Q: What does r2SCAN meta-GGA give for trigonal NaCu(CN)$_2$ (P3m1, No. 156)?
A: The density is 2.81 g/cm³, the decomposition energy (negative if stable) is 275 meV per atom and the energy of cohesion is 4.93 eV atom⁻¹.

Task: estimate the r2SCAN+rVV10 result for trigonal Ta$_5$C$_2$PS$_2$ (P3m1, No. 156).
Answer: density 11.21 g/cm³, decomposition energy (negative if stable) 24 meV per atom, energy of cohesion 7.62 eV atom⁻¹ and DOS(E$_F$) 0.22 per eV per atom

Task: estimate the GGA-PBE result for tetragonal Mg$_2$PdH (I4/mcm, No. 140).
Answer: density 4.41 g/cm³, decomposition energy (negative if stable) 74 meV per atom, energy of cohesion 2.62 eV atom⁻¹ and DOS(E$_F$) 0.23 per eV per atom

Q: What does r2SCAN+rVV10 give for tetragonal Ac$_2$PbBiSb$_3$ (P$\bar{4}$m2, No. 115)?
A: The density is 8.26 g/cm³, the decomposition energy (negative if stable) is 74 meV per atom, the energy of cohesion is 3.90 eV atom⁻¹ and the DOS(E$_F$) is 0.38 per eV per atom.